Computed values

Within PET-MAD-S 1.6 (machine-learned potential), a (001)-oriented surface of MgAl (Fd-3m) (6.4 Å slab) is found to have a surface formation energy of 0.9 J/m².
Within EAM (force field), a (100)-oriented surface of Fe2Co5 (C2/m) (11.8 Å slab) is found to have a surface formation energy of 2.2 J/m².
Within PBE, a (110)-oriented surface of Ta5As4 (I4/m) (13.8 Å slab) (remark: doubtful: it includes the strain energy of another functional's geometry) is found to have a surface formation energy of 1.0 J/m².
Within LDA, a (100)-oriented surface of D023 HfAl3 (7.9 Å slab) is found to have a surface formation energy of 1.9 J/m².
Within PBEsol, the (001) surface of MgO (Fm-3m) (8.4 Å film) is found to have a surface formation energy of 1.0 J/m². Experimentally, it has a surface energy of 1.15 J/m² (rock-salt, (001) face).
A (010)-oriented surface of MoPt2-type VNi2 (5.3 Å slab) was studied in PBEsol, where its surface formation energy equals 3.3 J/m².
Within PBE, a (001)-oriented surface of FeSi-type MnSi (6.8 Å slab) is found to have a surface formation energy of 2.0 J/m².
Within PET-OMat-S+D3(BJ) (machine-learned potential), a (11-20)-oriented surface of Al2GaP2As (P3m1) (7.9 Å slab) is found to have a surface formation energy of 1.0 J/m².
Within PBE, a (010)-oriented surface of monoclinic HfO2 (P21/c) (7.7 Å slab) (remark: doubtful: it includes the strain energy of another functional's geometry) is found to have a surface formation energy of 2.5 J/m².
A (110)-oriented surface of zinc-blende InP (F-43m) (8.3 Å slab) was studied in PBE (remark: doubtful: it includes the strain energy of another functional's geometry), where its surface formation energy equals 0.6 J/m². When the (110) surface of InP (F-43m) is measured, the surface energy is 0.86 J/m² (single crystal, (110) face, indentation bend fracture).
A (11-20)-oriented surface of MnFeTe2 (P-3m1) (8.3 Å slab) was studied in MACE-MPA-0 (machine-learned potential), where its surface formation energy equals 0.4 J/m².
A (110)-oriented surface of SrCu2Sb2 (P4/nmm) (6.8 Å slab) was studied in optB86b-vdW (remark: doubtful: it includes the strain energy of another functional's geometry), where its surface formation energy equals 0.8 J/m².
A (100)-oriented surface of TaW (Cmmm) (9.7 Å slab) was studied in EAM (force field), where its surface formation energy equals 2.6 J/m².
Within PBEsol, a (0001)-oriented surface of β-Sn3N4 (P63/m) (6.9 Å slab) is found to have a surface formation energy of 1.4 J/m².
The (100) surface of SnGeO4 (P-421m) (9.2 Å film) was studied in LDA (remark: doubtful: it includes the strain energy of another functional's geometry), where its surface formation energy equals 1.5 J/m².
A (10-10)-oriented surface of CdS (P63/mmc) (9.9 Å slab) was studied in PBE (remark: doubtful: it includes the strain energy of another functional's geometry), where its surface formation energy equals 0.4 J/m².